DFT results

Compound, Space group, Case, Method, Remark, ΔE_f [eV per atom]
CaMgPCl, "R3m, No. 160", -, PBE+D3, doubtful: it includes the strain energy of another functional's geometry, -1.51
K2AgF4, Cmmm, -, DFT-PBEsol, doubtful: it relaxed to a cell whose proportions differ from the given one's by over 8%, -2.10
BaCdAsF, "P4/nmm, No. 129", -, TPSS, doubtful: it includes the strain energy of another functional's geometry, -1.88
InGaS2, I222, -, PET-OMAD-S (machine-learned potential), -, -0.46
BaSrHf2O6, "P4/mmm, No. 123", -, DFT-PBE, doubtful: it includes the strain energy of another functional's geometry, -3.29
LiZrS2, "R3m, No. 160", -, PET-OMat-S (machine-learned potential), -, -1.53
ZrHfC2, "P4/mmm, No. 123", -, DFT-PBEsol, doubtful: it includes the strain energy of another functional's geometry, -0.97
HfZrSn2O8, "I-4, No. 82", -, SevenNet-0 (machine-learned potential), -, -2.51
BaCaSn2O6, "P4/mmm, No. 123", -, DFT-PBEsol, -, -2.23
ScB7P8, "Pmm2, No. 25", -, DFT (LDA), doubtful: it includes the strain energy of another functional's geometry, 0.13
Hf2ZrTiN4, "Cm, No. 8", -, DFT (LDA), -, -2.18
YScAl2N4, "Cm, No. 8", -, DFT-PBE, -, -1.31
CaLa2HfZn4, "R-3m, No. 166", -, DFT-PBE, -, -0.14
ScGe2InTe5, "P3m1, No. 156", -, DFT-r2SCAN, doubtful: it includes the strain energy of another functional's geometry, -0.49
PbZrTa2Se8, "Cm, No. 8", -, DFT-r2SCAN, doubtful: it includes the strain energy of another functional's geometry, -0.78
ScNaF4, "R-3m, No. 166", -, DFT-PBE, -, -3.52
Li2PbWO6, "P4/m, No. 83", -, r2SCAN+rVV10, doubtful: it includes the strain energy of another functional's geometry, -1.80
AlB3N3Sb, Pmm2, -, PBE+D2, doubtful: it includes the strain energy of another functional's geometry, -0.10
Ag2CaH2Cl2, "P4/mmm, No. 123", -, r2SCAN+rVV10, -, -0.46
WReTe4, -, two-dimensional crystal, DFT-r2SCAN, doubtful: it includes the strain energy of another functional's geometry, 0.02
WReSeTe3, Pm, -, PBE+D3(BJ), -, -0.09
LaAgTi2O6, "P4/mmm, No. 123", -, DFT-PBE, -, -2.74
SrCaZr2O6, "Cmmm, No. 65", -, DFT (LDA), doubtful: it includes the strain energy of another functional's geometry, -3.62
Ti4In2SiO, "P-3m1, No. 164", -, DFT-PBE, doubtful: it includes the strain energy of another functional's geometry, -0.74